DFT results

When orthorhombic ordered Al₂Hf₀.₅Ti₀.₅O₅ in Amm2 (-2.4% biaxial strain parallel to (001)) is calculated with r²SCAN, the hole mass (harmonic mean over directions) is 0.989 m_e.

We ran LDA on α-Ga₂O₃ (+1% uniaxial deformation along [0001]) and found that its hole mass (harmonic mean over directions) is 1.302 m_e.

When hexagonal ordered W₀.₇₅Mo₀.₂₅S₂ in P6̄m2 (+2.25% shear deformation between [11̄00] and [0001]) is calculated with GGA-PBEsol, the hole mass (harmonic mean over directions) is 0.638 m_e.

When La3FeO6 in P3m1 is calculated with r²SCAN, the hole mass (harmonic mean over directions) is 2.879 m_e and the largest spin moment on one atom is 3.989 μB.

We ran GLLB-SC on monoclinic ordered In₀.₅Ga₀.₅AlSe₃ in Cm (-1.2% biaxial strain parallel to (001)) (remark: doubtful) and found that its hole mass (harmonic mean over directions) is 0.739 m_e.

When 4H-SiC ((112̄0)-plane biaxial strain: +1.6%, cell clamped out of plane) is calculated with PBE+rVV10L, the hole mass (harmonic mean over directions) is 0.663 m_e. Experiment gives unstrained SiC (4H, P63mc) a hole mass of 1 m_e (300 K).

When tetragonal PbPdF₄ in I4/mcm is calculated with revPBE (remark: doubtful), the hole mass (harmonic mean over directions) is 5.186 m_e.

We ran LDA on rock-salt RbBr and found that its hole mass (harmonic mean over directions) is 1.419 m_e.

We ran revPBE+D3(BJ) on trigonal ordered Ge₀.₅Si₀.₅N in P3m1 and found that its hole mass (harmonic mean over directions) is 0.522 m_e.

When rhombohedral Li₈PbO₆ in R3̄ is calculated with GGA-PBEsol (remark: doubtful), the hole mass (harmonic mean over directions) is 1.708 m_e.

When tetragonal ordered Ba₀.₅Sr₀.₅ZrO₃ in P4/mmm is calculated with GGA-PBE (remark: doubtful), the hole mass (harmonic mean over directions) is 1.270 m_e.

We ran TPSS on trigonal SnSi₅C₆ in P3m1 (-1.6% biaxial strain parallel to (0001)) and found that its hole mass (harmonic mean over directions) is 0.588 m_e.

We ran vdW-DF-cx on rhombohedral BiIn₂GaO₆ in R3 and found that its hole mass (harmonic mean over directions) is 2.703 m_e.

We ran GGA-PBE on monoclinic Al₂GeSiO₇ in Cm (remark: doubtful) and found that its hole mass (harmonic mean over directions) is 1.944 m_e.

When rhombohedral ScInGa₂O₆ in R3 (-3.6% uniaxial deformation along [11̄00]) is calculated with GGA-PBEsol (remark: doubtful), the hole mass (harmonic mean over directions) is 1.415 m_e.

When Al3GaAs4 in P-43m (+3% biaxial strain in the (111) plane) is calculated with GGA-PBE, the hole mass (harmonic mean over directions) is 0.154 m_e, the energy relative to the unstrained cell is 18.72 meV/atom and the mean in-plane stress, positive in tension is 4.034 GPa.

We ran PW91 on trigonal ordered Mg₀.₅Zn₀.₅O in P3m1 (+1% biaxial strain parallel to (0001)) and found that its hole mass (harmonic mean over directions) is 0.865 m_e, its energy relative to the unstrained cell is 1.512 meV/atom and its mean in-plane stress, positive in tension is 1.749 GPa.

When α-Si₃N₄ in P31c (+4.5% shear deformation between [11̄00] and [0001]) is calculated with BLYP, the hole mass (harmonic mean over directions) is 1.432 m_e.

When orthorhombic K₂TiAs₂ in Ibam is calculated with GGA-PBE (remark: doubtful), the hole mass (harmonic mean over directions) is 0.357 m_e.

When orthorhombic ordered Sn₀.₂₅Ge₀.₇₅O₂ in Cmmm is calculated with PBEsol+D3, the hole mass (harmonic mean over directions) is 1.390 m_e.

We ran GGA-PBEsol on Cs2LiInCl6 in P4/mmm and found that its hole mass (harmonic mean over directions) is 1.732 m_e.

We ran GGA-PBEsol on tetragonal SrMgTi₂O₆ in I4̄2m and found that its hole mass (harmonic mean over directions) is 1.070 m_e.

When Sr2HfTiO6 in P4/mmm is calculated with GLLB-SC (remark: doubtful), the hole mass (harmonic mean over directions) is 1.397 m_e.

We ran GGA-PBEsol on tetragonal SnS₂ in I4/m (+0.75% uniaxial deformation along [001]) (remark: doubtful: the gap is so narrow that the bands may be inverted) and found that its hole mass (harmonic mean over directions) is 0.721 m_e.

When rhombohedral ordered Cd₀.₅Zn₀.₅S in R3m is calculated with GGA-PBEsol, the hole mass (harmonic mean over directions) is 0.330 m_e.

We ran PBE+D3(BJ) on monoclinic MgCdZn₄O₆ in Cm (-1.6% uniaxial deformation along [010]) and found that its hole mass (harmonic mean over directions) is 0.465 m_e.

When monoclinic Ge₅Si₇ in Cm (+1% biaxial strain parallel to (001)) is calculated with GFN1-xTB (tight binding) (remark: doubtful: the gap is so narrow that the bands may be inverted), the hole mass (harmonic mean over directions) is 0.239 m_e.

We ran rev-vdW-DF2 on orthorhombic AlB₃N₄ in Imm2 (pressure: 4.5 GPa) (remark: doubtful) and found that its hole mass (harmonic mean over directions) is 1.098 m_e.

When HfZrS4 in P2/m (+1% biaxial strain in the (100) plane) is calculated with r2SCAN+rVV10, the hole mass (harmonic mean over directions) is 0.669 m_e.

When monoclinic ordered CdTe₀.₅Se₀.₅ in Cm (uniaxially strained by +3% along [010], zero transverse strain) is calculated with GGA-PBE, the hole mass (harmonic mean over directions) is 0.132 m_e, the energy relative to the unstrained cell is 4.943 meV/atom and the uniaxial stress, positive in tension is 1.700 GPa.

When rhombohedral CuNbO₃ in R3̄c is calculated with LDA, the hole mass (harmonic mean over directions) is 2.458 m_e.

We ran GGA-PBEsol on cubic ordered Mg₀.₅Zn₀.₅Sc₂O₄ in F4̄3m and found that its hole mass (harmonic mean over directions) is 1.060 m_e.